First-principles data

At the rev-vdW-DF2 on r2SCAN+rVV10 geometries level, the reaction Zr-O + H2O → Zr-OH + H-O of one molecule with one Zr-O bond in non-crystalline ZrSiO4 (one bond selected for low ETS, r = 2.09 Å, CN(attacked Zr) = 5 O, CN(leaving O) = 3 Zr, θ(Zr–O–Zr) = 98° and 149° relative to the bond) (remark: barely checked against measurements; a learned potential made the glass; other bonds change too; probably about 0.2 eV too low, to judge by coupled cluster on molecules; the search is unsure in glasses with a metal; the attacked bond doesn't fully break) shows a transition-state energy (relative to the free gas and the empty glass) of -0.81 eV and an activation barrier (from the molecule's lowest state beside the bond) of 0.33 eV. According to optB88-vdW//r2SCAN+rVV10, the reaction RuO4 → RuO3* + O* at a full inhibitor layer of 1,3-dimethylimidazol-2-ylidene (bound by IMe → C5H7N2* + ½ H2; 3.4 per nm²) on bare Cu(111) (1.48 nm² cell) (remark: not checked against measurements; the inhibitors move aside, over an unknown barrier) has a transition-state energy (relative to the separated reactants) of -1.70 eV, an activation barrier (from the adsorbed state) of 0.92 eV, a shift of the transition-state energy by the inhibitor (inhibited less uninhibited surface, each at its best site) of 0.19 eV and a reaction energy (from the separated reactants to the adsorbed products) of -2.25 eV.